{"formula": "cadmium beryllium sulfide Cd3BeS4", "sg": "No. 31", "xc": "HSE06", "calculated smallest valence-to-conduction band separation at the same k-point [eV]": 2.79}
{"formula": "tantalum niobium boride TaNb2B4", "sg": "No. 71", "case": "(001) facet", "xc": "PBEsol", "work function [eV]": 4.07}
{"formula": "sodium scandium titanium oxide NaScTiO4", "sg": "No. 26", "xc": "r2SCAN+rVV10, averaged at 300 K", "direction-averaged hole mass [m0]": 1.95}
{"formula": "Sc-Zr-Co compound Sc2ZrCo", "sg": "No. 62", "xc": "r2SCAN", "volume per atom [Å³ per atom]": 20.2}